Calculated properties

reaction Al(Cp)* → Al* + (Cp)* on Al-terminated Al3Ta(110) by r²SCAN+rVV10//rev-vdW-DF2 (remark: the same calculation in rev-vdW-DF2 missed its lab check) → activation barrier from the adsorbed reactant 0.41 eV, energy of the transition state relative to the gas-phase reactant -1.25 eV
C2H4* → CH2CH* + H* on Ir(211) by r²SCAN+rVV10//rev-vdW-DF2 (remark: the same calculation in rev-vdW-DF2 missed its lab check) → activation barrier from the adsorbed reactant 0.19 eV, energy of the transition state relative to the gas-phase reactant -2.07 eV
CH3CO* → CH3* + CO* on Rh(111) by r²SCAN+rVV10//rev-vdW-DF2 (remark: the same calculation in rev-vdW-DF2 missed its lab check; the slab's lower magnetic state isn't used) → activation barrier from the adsorbed reactant 1.06 eV
*CH3Cl → *CH3 + *Cl on CoSi2(111) (Si-terminated) by RPBE//rev-vdW-DF2 (remark: the reactant is unbound in this method, so this means little) → activation barrier from the adsorbed reactant 1.25 eV